{"compound": "Pb2TiNbO6", "space_group": "Fm-3m", "system": "aluminum dopant on a lead site, substitution level 1/8", "method": "HISS", "DOS within ~0.4 eV of EF [states/eV per atom]": 0.179}
{"compound": "Y4CuSn8", "space_group": "Pmm2", "system": "lutetium dopant on an yttrium site (site 2 of 4), substitution level 1/8", "method": "HSE12s", "remark": "doubtful", "DOS within ~0.4 eV of EF [states/eV per atom]": 0.302}
{"compound": "Pd2AgZn", "space_group": "Fm-3m", "system": "neutral palladium on the silver site, supercell of 32 atoms", "method": "r²SCAN+SOC", "DOS within ~0.4 eV of EF [states/eV per atom]": 0.237}
{"compound": "ZrCu3", "space_group": "C2/m", "system": "neutral missing copper atom (site 2 of 3), supercell of 36 atoms", "method": "MVS", "DOS within ~0.4 eV of EF [states/eV per atom]": 0.840}
{"compound": "Ta4V3Rh", "space_group": "P4/mmm", "method": "optB88-vdW", "DOS within ~0.4 eV of EF [states/eV per atom]": 1.119}
{"compound": "SrAg2GaSn", "space_group": "I4mm", "method": "BEEF-vdW", "DOS within ~0.4 eV of EF [states/eV per atom]": 0.436}
{"compound": "HfGe2", "space_group": "P3_212", "system": "tantalum dopant on a hafnium site, substitution level 1/9", "method": "WC", "DOS within ~0.4 eV of EF [states/eV per atom]": 0.344}
{"compound": "AgIn4Bi", "space_group": "Pm", "method": "OFR2", "DOS within ~0.4 eV of EF [states/eV per atom]": 0.420}
{"compound": "Sc10As3Se3", "space_group": "P31m", "method": "r²SCAN+D3(BJ)", "DOS within ~0.4 eV of EF [states/eV per atom]": 0.651}
{"compound": "YMn4Si2", "space_group": "Cmmm", "system": "neutral manganese on the silicon site, supercell of 28 atoms", "method": "DFT-LDA", "DOS within ~0.4 eV of EF [states/eV per atom]": 0.787}
{"compound": "Zr6FeSn2", "space_group": "P-62m", "system": "neutral tin interstitial, supercell of 27 atoms", "method": "HSE", "DOS within ~0.4 eV of EF [states/eV per atom]": 0.614}
{"compound": "Nb", "space_group": "Im-3m", "system": "rhodium substitutional, substitution level 1/32", "method": "r²SCAN", "DOS within ~0.4 eV of EF [states/eV per atom]": 1.263}
{"compound": "TiPtSe3Te", "space_group": "Cm", "method": "BEEF-vdW", "DOS within ~0.4 eV of EF [states/eV per atom]": 0.489}
{"compound": "C15 ZrCo2", "space_group": "Fd-3m", "system": "tantalum dopant on a zirconium site, substitution level 1/8", "method": "MS-B86bl", "DOS within ~0.4 eV of EF [states/eV per atom]": 1.227}
{"compound": "ordered In0.25Ga0.5Al0.25As", "space_group": "C2/m", "system": "neutral indium on the gallium site, supercell of 32 atoms", "method": "r²SCAN", "DOS within ~0.4 eV of EF [states/eV per atom]": 0.335}
{"compound": "PuCl3", "space_group": "P63/m", "system": "Ca substituting for Pu, 1 in 6", "method": "GGA-PBEsol", "remark": "doubtful", "DOS within ~0.4 eV of EF [states/eV per atom]": 1.395, "spin polarisation near the Fermi level [%]": 100}
{"compound": "MoNiAl10", "space_group": "R-3", "system": "palladium dopant on a nickel site, substitution level 1/4", "method": "SOGGA", "DOS within ~0.4 eV of EF [states/eV per atom]": 0.500}
{"compound": "Ti3Bi", "space_group": "I4/mcm", "method": "GGA-PBEsol", "DOS within ~0.4 eV of EF [states/eV per atom]": 1.063, "G_Hill [GPa]": 48.90, "Hill Young's modulus EH [GPa]": 127.0, "second-order elastic constant C11 [GPa]": 200.7, "second-order elastic constant C12 [GPa]": 73.91, "second-order elastic constant C13 [GPa]": 52.08}
{"compound": "CoPd5", "space_group": "R32", "system": "Cu substituting for Co, 1 in 4", "method": "r²SCAN", "DOS within ~0.4 eV of EF [states/eV per atom]": 1.188, "spin polarisation near the Fermi level [%]": -44.92, "net μ_spin per cell [μ_B]": 12.86, "largest atomic spin magnetic moment [μ_B]": 2.326}
{"compound": "Be3Nb", "space_group": "R-3m", "system": "hafnium dopant on a niobium site (16-fold site), substitution level 1/12", "method": "AM05", "remark": "doubtful: the average over energy may be far from the value at the Fermi level itself, and can even change the other way", "DOS within ~0.4 eV of EF [states/eV per atom]": 0.351}
{"compound": "Ir4InSe8", "space_group": "F-43m", "method": "GGA-PBEsol", "DOS within ~0.4 eV of EF [states/eV per atom]": 0.503, "G_Hill [GPa]": 19.73, "Hill Young's modulus EH [GPa]": 53.98, "second-order elastic constant C11 [GPa]": 86.10, "second-order elastic constant C12 [GPa]": 59.46, "second-order elastic constant C44 [GPa]": 25.66}
{"compound": "Y8C4Bi", "space_group": "C2/m", "method": "GGA-PBEsol", "DOS within ~0.4 eV of EF [states/eV per atom]": 0.727}
{"compound": "Sc4Ag2ZnAl", "space_group": "R-3m", "method": "GGA-PBEsol", "DOS within ~0.4 eV of EF [states/eV per atom]": 0.960}
{"compound": "CaFeCoC2", "space_group": "I-4m2", "system": "boron dopant on a carbon site, with 10% boron", "method": "AM05", "DOS within ~0.4 eV of EF [states/eV per atom]": 0.413}
{"compound": "Ta2W2MoSi10", "space_group": "Fmm2", "system": "vanadium dopant on a tantalum site (site 1 of 2), substitution level 1/6", "method": "r²SCAN+SOC", "DOS within ~0.4 eV of EF [states/eV per atom]": 0.215}
{"compound": "Ca8Sb5Te", "space_group": "I-4", "system": "neutral missing antimony atom (site 2 of 2), supercell of 28 atoms", "method": "GGA-PBEsol", "remark": "doubtful: the average over energy may be far from the value at the Fermi level itself, and can even change the other way", "DOS within ~0.4 eV of EF [states/eV per atom]": 0.111}
{"compound": "Zr3GeN2", "space_group": "P6_3/mmc", "method": "HSE", "DOS within ~0.4 eV of EF [states/eV per atom]": 0.279}
{"compound": "NbSe4", "space_group": "C2/c", "system": "bismuth dopant on a niobium site, substitution level 1/6", "method": "optB88-vdW", "DOS within ~0.4 eV of EF [states/eV per atom]": 0.269}
{"compound": "PtPd5Cu6", "space_group": "C2/m", "method": "GGA-PBEsol", "DOS within ~0.4 eV of EF [states/eV per atom]": 1.178}
{"compound": "BaCaCuO3", "space_group": "P-1", "method": "r²SCAN", "DOS within ~0.4 eV of EF [states/eV per atom]": 0.121}
{"compound": "HfPtGa", "space_group": "P-62c", "system": "tin dopant on a gallium site, substitution level 1/12", "method": "DFT-LDA", "DOS within ~0.4 eV of EF [states/eV per atom]": 0.341}
{"compound": "Zr4PN2", "space_group": "Cmcm", "system": "neutral missing phosphorus atom, supercell of 28 atoms", "method": "r²SCAN", "DOS within ~0.4 eV of EF [states/eV per atom]": 0.451}